| Formula | Symmetry | Case | Theory | Remark | Result |
|---|---|---|---|---|---|
| gaseous Sr(C5Me5) | - | name: (pentamethylcyclopentadienyl)strontium | ωB97M-V//ωB97X-D3(BJ) | - | change in cation energy upon geometry optimization from the neutral structure -0.07 eV; E(anion//anion) − E(anion//neutral) -0.08 eV |
| amorphous InGaZnO4 of low density (4.75 g/cm³) | - | O atom (bonded to 2 Ga and 1 Zn; 3.37 Å from the defect) at an O vacancy holding one H (charge -1; as H on metal; the missing O was bonded to 3 In; nearest metals In at 2.0 Å, In at 2.2 Å, In at 2.3 Å, Ga at 3.2 Å and Zn at 3.6 Å) | HSE06 on r2SCAN geometries | such values missed their lab check; a learned potential made the glass; it may ionize in a larger cell; metals trap two of the electrons, and in HSE06 such forms are almost never as stable as charge +1 | nuclear quadrupole coupling constant C_Q of ¹⁷O 5.91 MHz |
| tantalum-doped 2H-WSe2 (P63/mmc) at a doping level of 3.2×10²⁰ atoms/cm³ (2% W-site substitution) | - | bulk layered crystal, periodic array of neutral dopants, at the undoped r2SCAN+rVV10 lattice, no spin-orbit coupling | LAK on r2SCAN+rVV10 geometries | the same calculation in HSE06 missed its lab check; the sampled k-points may miss some valleys | hole optical effective mass (undoped host, same hole concentration, jellium background) 0.828 mₑ; unscreened plasma energy of the pristine host with as many holes and a uniform compensating background charge 0.733 eV |
| loss of one H atom from adsorbed CCCH2CH(O)O to the W(110) surface, leaving CCCHCH(O)O* and H* | - | - | RPBE//rev-vdW-DF2 | - | transition-state energy relative to the adsorbed reactant 1.17 eV |
| gas-phase dissociative ionization e⁻ + Sn(SiMe3)Cl3 → Sn(SiMe3)Cl2 + Cl⁺ + 2 e⁻ | - | - | B2GP-PLYP-D3(BJ)//ωB97X-D3(BJ) | not checked against measurements | 0 K thermochemical threshold energy 16.56 eV |
| disordered RuO2 layer on Ru(0001), with 3.8 OH per nm² (a model of ruthenium's native oxide) | - | MoF6 adsorbed, 1.57 nm² cell, gas at 10 Pa | transition-state theory on r2SCAN+rVV10 | not checked against measurements; a structure isn't fully relaxed; one patch of a glass that a learned potential made; the reference surface relaxed to a lower form | log10 θeq of the intact molecule at 250 °C, neglecting reactions 0.0 |
| ditungsten carbide | P-31m, trigonal | Mo diffusion by exchange with a vacancy, on W's site, paired with a vacancy of W, rich limits set by the pure elements or spontaneous vacancies, ignoring other compounds | RPBE on r2SCAN geometries | the same calculation in r2SCAN missed its lab check; diffusion in real samples may be far faster | W-rich activation energy for diffusion via equilibrium vacancies 4.09 eV; C-rich activation energy for diffusion via equilibrium vacancies 4.04 eV |
| gas-phase reaction SiMe3F → SiMe2F + Me | - | - | CCSD(T)//PBE0-D3(BJ) | - | bond dissociation enthalpy, ΔH_298 396.6 kJ mol⁻¹ |
| hafnium disilicide | Cmcm, orthorhombic | slip on (010) with slip vector [001], between atomic planes 1.55 Å apart, axes c < a < b | r2SCAN | not checked against measurements | unstable stacking fault energy γ_usf with relaxation only normal to the slip plane 1970 mJ/m²; fractional slip displacement at the energy maximum, relaxed only along the plane normal 0.4; ideal shear strength (atoms relaxed only normal to the slip plane) 25.47 GPa |
| He + Mg system (two neutral atoms in free space) | - | lowest electronic state found, relative to the separate atoms | scalar-relativistic ωB97M-V | not checked against measurements | E_int at R = 0.6 Å 63.66 eV; E_int at R = 0.7 Å 40.69 eV; E_int at R = 0.8 Å 26.01 eV; E_int at R = 0.9 Å 16.79 eV; E_int at R = 1 Å 11.03 eV; E_int at R = 1.1 Å 7.426 eV |
| peroxide center from intrinsic hole trapping (q = +2) in amorphous indium-gallium-zinc oxide with a metal atom ratio of 2:3:1 | - | on atoms within a few Å of an O site at the top of the valence band, originally bonded to Ga at 1.79 Å, In at 2.06 Å | HSE06 (relaxed in HSE06) | a learned potential made the glass; not checked against measurements, and a related check on crystals missed; one site in one model | trap depth Ec − Et (+2/0) 1.46 eV; trap level Et − Ev (+2/0) 1.22 eV |
| amorphous In-Ga-Zn oxide (In:Ga:Zn = 5:1:3) | - | Zn atom (bonded to 5 O; 3.96 Å from the defect) at an O vacancy (charge +2; the missing O was bonded to 2 In and 2 Zn; nearest metals Zn at 2.3 Å, In at 2.6 Å, Zn at 2.8 Å, In at 2.8 Å and Ga at 3.1 Å) | r2SCAN | such values missed their lab check; a learned potential made the glass; includes a lasting rearrangement of the glass | ⁶⁷Zn C_Q -19.1 MHz; quadrupole asymmetry parameter η 0.45 |
| bare GaAs film surface, (110) orientation | - | reaction MoO2Cl2 → MoO2Cl* + Cl* (dissociative adsorption), 1.35 nm² cell | r2SCAN+rVV10 | this method missed its lab check on barriers | surface reaction barrier from the adsorbed reactant, E_act 0.25 eV; transition state energy with respect to the isolated reactants -1.18 eV; activation energy of the reverse reaction 0.61 eV |
| the gas-phase dissociative ionization e⁻ + SiF3(OiPr) → SiF2(OiPr) + F⁺ + 2 e⁻ | - | - | r2SCAN-D4//ωB97X-D3(BJ) | not checked against measurements | 0 K thermochemical threshold energy 24.39 eV |
| vacuum-separated HfO2 (-101) slab containing 8 cation layers and constructed from the monoclinic structure (space group P21/c) | - | with 3 × (O replaced by NH) on each face per 35 Å² cell | r2SCAN+rVV10 | not checked against measurements; sensitive to the arrangement of H | magnitude of the vacuum-level offset between the two faces 0.01 eV; change in ionization potential relative to the bare film (from the bulk VBM, averaged over both surfaces) -1.61 eV |
| perovskite modification of SrTiO3 | - | (111) film at -0.5% biaxial strain, space group P1, pseudocubic axes a ≤ b ≤ c | PBEsol | the same calculation in PBEsol on the r2SCAN+rVV10 structure missed its lab check; its symmetry isn't settled | optical relative permittivity parallel to a 6.23; electronic dielectric constant ε∞ along b 6.20; ε^∞_cc 6.29 |
| the reaction BH* → B* + H* on Mo(111) | - | - | optB88-vdW//rev-vdW-DF2 | the same calculation in rev-vdW-DF2 missed its lab check | transition-state energy relative to the adsorbed reactant 0.53 eV |
| (0001) facet of LaF3 | - | reaction La(acac)* + 2 F* → La vacancy + LaF2(acac)(g) at a top La atom (originally bonded to 9 F), 1.33 nm² cell | HSE06-D3(BJ)//r2SCAN+rVV10 | not checked against measurements | energy cost of releasing the etch product from the surface into the gas phase 5.54 eV |
| clean Si(001)-2×1 | - | band of the bend of SiH bonded to three Si (2 modes per cell) at the reacting site after the step GeH4(g) → GeH3* + H* (at neighbouring atoms of two dimers in one row (bare Si and bare Ge)), 2.4 nm² cell | rev-vdW-DF2 | the product may have lower forms | ω_harm (intensity-weighted mean) 596 1/cm |
| scandium-doped GaN, hexagonal BN-like polymorph with planarity enforced, 50% cation-site doping | - | stress-free, one quasi-random Ga24Sc24N48 cell | LDA | not checked against measurements | total energy relative to the wurtzite structure 57.6 meV per formula unit |
| 4H-silicon carbide | - | defect pair of F at the C position and P at the Si position, in its lowest form at each charge | HSE06 | not checked against measurements | Ω_rel for q = +1 with EF at the valence-band maximum 5.6 Å3; defect relaxation volume in charge state +1 at EF = E_CBM 5.9 Å3; dΔE_f/dε for (001) in-plane biaxial strain (positive in tension), q = +1, εF = 0 at the VBM -212 meV/%; strain derivative of the defect formation energy for uniaxial stress along [100] (tensile strain positive), charge state +1, EF at the VBM, minimum over defect orientations -113 meV/%; formation energy change per unit tensile strain under [100] uniaxial stress, highest value over orientations, q = +1, EF at the valence band maximum -62 meV/% |
| amorphous In-Ga-Zn oxide (In:Ga:Zn = 1:1:2) | - | O atom (bonded to 2 Ga and 1 Zn; 3.34 Å from the defect) at an O vacancy holding one H (charge +1; as H on metal; the missing O was bonded to 1 In, 1 Ga and 2 Zn; nearest metals Zn at 1.9 Å, Zn at 1.9 Å, In at 2.3 Å, Ga at 2.9 Å and Ga at 3.6 Å) | LAK on r2SCAN geometries | such values missed their lab check; a learned potential made the glass | nuclear quadrupole coupling constant C_Q of ¹⁷O 5.32 MHz |
| phosphorus-doped 2H-MoSe2 (P63/mmc) at a doping level of 6.7×10²⁰ atoms/cm³ (2.08% Se-site substitution) | - | bulk layered crystal, periodic array of neutral dopants, at the undoped r2SCAN+rVV10 lattice, site symmetry 3m | r2SCAN+rVV10 | not checked against measurements | average distance from P to its nearest neighbors 2.413 Å; displacement of the P atom from its ideal lattice site 0.13 Å; average bond length of the replaced host atom before doping 2.530 Å |
| H2* + Cl* → HCl* + H* on Rh(111) predosed to 7.0 Cl per nm² | - | 1.01 nm² cell | r2SCAN+rVV10//rev-vdW-DF2 | the same calculation in rev-vdW-DF2 missed its lab check on clean surfaces' barriers; the slab's lower magnetic state isn't used | activation energy relative to the separately adsorbed reactants 0.76 eV; activation energy of the reverse reaction from the separately adsorbed products 1.00 eV |